Simulation summary

At the harmonic transition-state theory on rev-vdW-DF2 level, SiH₃SiH₂(ads) → SiH₃(ads) + SiH₂(ads) on Mo₃Si(110) with Si termination (remark: this method missed its lab check on barriers; an adsorbate has partly split) shows a log10 of the forward rate constant in s⁻¹ at 200 °C of 8.7, a log10 of the forward rate constant in s⁻¹ at 300 °C of 9.5 and a log10 of the forward rate constant in s⁻¹ at 400 °C of 10.0.
At the harmonic transition-state theory on RPBE//rev-vdW-DF2 level, protonation of adsorbed acac by H₂O* to form Hacac* and OH* on Ru(101̄1) (Hacac: acetylacetone (enol), acac: acetylacetonate) (remark: the saddle is mainly another motion than the bond's breaking) shows a log10 of the forward reaction rate per site in s⁻¹ at unit coverages and 200 °C of 5.6, a log10 of the forward reaction rate per site in s⁻¹ at unit coverages and 300 °C of 6.6, a log10 of the forward reaction rate per site in s⁻¹ at unit coverages and 400 °C of 7.4 and a 300 °C reverse rate constant per site at unit coverages, log10(k/s⁻¹) of 9.5.
At the harmonic transition-state theory on RPBE//rev-vdW-DF2 level, the H-elimination step cyclo[C(CHCH₃)CHCHCHCHCH]* → cyclo[C(CHCH₂)CHCHCHCHCH]* + H* on an Mo(321) slab shows a log10 of the forward rate constant in s⁻¹ at 200 °C of 9.5, a log10 of the forward rate constant in s⁻¹ at 300 °C of 10.1, a log10 of the forward rate constant in s⁻¹ at 400 °C of 10.5 and a 300 °C reverse rate constant per site at unit coverages, log10(k/s⁻¹) of 6.8.
According to harmonic transition-state theory on RPBE//rev-vdW-DF2, SiBr₂Cl(a) → SiBr₂(a) + Cl(a) on the Si-terminated (101̄2) face of NbSi₂ has a log10 of the forward rate constant in s⁻¹ at 200 °C of 9.5, a log10 of the forward rate constant in s⁻¹ at 300 °C of 10.0, a log10 of the forward rate constant in s⁻¹ at 400 °C of 10.3 and a 300 °C reverse rate constant per site at unit coverages, log10(k/s⁻¹) of 7.9.
According to harmonic transition-state theory on RPBE//rev-vdW-DF2, the reaction Al(CH3)2Cl* → Al(CH3)Cl* + CH3* on Al-terminated θ-CuAl2(001) precovered with 2.2 acac per nm² (1.83 nm² cell, acac: acetylacetonate) (remark: the surface itself rearranges; the layer has a lower arrangement that the search missed; may be too fast, as any rise to the separated fragments isn't counted; the reactant is unbound in this method, so this means little) has a log10 of the forward rate constant in s⁻¹ at 200 °C of -0.3, a log10 of the forward rate constant in s⁻¹ at 300 °C of 1.9 and a log10 of the forward rate constant in s⁻¹ at 400 °C of 3.4.
At the harmonic transition-state theory on r2SCAN+rVV10//rev-vdW-DF2 level, the reaction SiF4* → SiF3* + F* on Ir(111) (remark: the same calculation in rev-vdW-DF2 missed its lab check on barriers) shows a log10 of the forward rate constant in s⁻¹ at 200 °C of 2.5, a log10 of the forward rate constant in s⁻¹ at 300 °C of 4.1, a log10 of the forward rate constant in s⁻¹ at 400 °C of 5.3, a 300 °C reverse rate constant per site at unit coverages, log10(k/s⁻¹) of 7.8 and a base-10 logarithm of the reactive sticking coefficient at 300 °C of -8.0.
According to harmonic transition-state theory on rev-vdW-DF2, the bond-breaking step CH₃CH₂OH* → CH₃CHOH* + H* on chlorine-precovered rhodium (111), 6.0 Cl nm⁻² (lateral cell area: 1.01 nm²) (remark: this method missed its lab check on clean surfaces' barriers) has a log10 of the forward rate constant in s⁻¹ at 200 °C of 5.2, a log10 of the forward rate constant in s⁻¹ at 300 °C of 6.4, a log10 of the forward rate constant in s⁻¹ at 400 °C of 7.2 and a 300 °C reverse rate constant per site at unit coverages, log10(k/s⁻¹) of 8.9.
According to harmonic transition-state theory on optB88-vdW//rev-vdW-DF2, scission of surface-bound CF₃C(O)₂CHC(CF₃)O into surface-bound CHC(CF₃)O and CF₃C(O)O on Cu(111) (remark: the same calculation in rev-vdW-DF2 missed its lab check on barriers) has a log10 of the forward rate constant in s⁻¹ at 200 °C of 5.8, a log10 of the forward rate constant in s⁻¹ at 300 °C of 7.2, a log10 of the forward rate constant in s⁻¹ at 400 °C of 8.1 and a 300 °C reverse rate constant per site at unit coverages, log10(k/s⁻¹) of 2.6.
At the harmonic transition-state theory on r2SCAN+rVV10//rev-vdW-DF2 level, *BH₂Cl → *BHCl + *H over Ni(111) (remark: the same calculation in rev-vdW-DF2 missed its lab check on barriers) shows a log10 of the forward rate constant in s⁻¹ at 200 °C of 10.9, a log10 of the forward rate constant in s⁻¹ at 300 °C of 11.4, a log10 of the forward rate constant in s⁻¹ at 400 °C of 11.8, a 300 °C reverse rate constant per site at unit coverages, log10(k/s⁻¹) of 10.2 and a base-10 logarithm of the reactive sticking coefficient at 300 °C of 0.0.
According to harmonic transition-state theory on rev-vdW-DF2, the reaction Ti(CH3)Cl3* + SiH3* → Ti(CH3)Cl2* + SiH3Cl* on Si-terminated C49-TiSi2(021) (axes a < c < b) (remark: this method missed its lab check on barriers; the barrier may be too low, as DFT didn't follow the whole path; DFT didn't follow the whole path) has a log10 of the forward reaction rate per site in s⁻¹ at unit coverages and 200 °C of -0.3, a log10 of the forward reaction rate per site in s⁻¹ at unit coverages and 300 °C of 1.6 and a log10 of the forward reaction rate per site in s⁻¹ at unit coverages and 400 °C of 2.9.
At the harmonic transition-state theory on rev-vdW-DF2 level, the reaction Al(Cp)* → Al* + (Cp)* on Al-terminated Al3Ta(110) (remark: this method missed its lab check on barriers) shows a log10 of the forward rate constant in s⁻¹ at 200 °C of 9.1, a log10 of the forward rate constant in s⁻¹ at 300 °C of 9.8, a log10 of the forward rate constant in s⁻¹ at 400 °C of 10.3, a 300 °C reverse rate constant per site at unit coverages, log10(k/s⁻¹) of 8.2 and a base-10 logarithm of the reactive sticking coefficient at 300 °C of 0.0.
At the harmonic transition-state theory on RPBE//rev-vdW-DF2 level, NH₂* + O* -> NH* + OH* on Al/Ni-terminated NiAl (110) (remark: a lower minimum lies just before the saddle) shows a log10 of the forward reaction rate per site in s⁻¹ at unit coverages and 200 °C of 1.9, a log10 of the forward reaction rate per site in s⁻¹ at unit coverages and 300 °C of 3.9 and a log10 of the forward reaction rate per site in s⁻¹ at unit coverages and 400 °C of 5.2.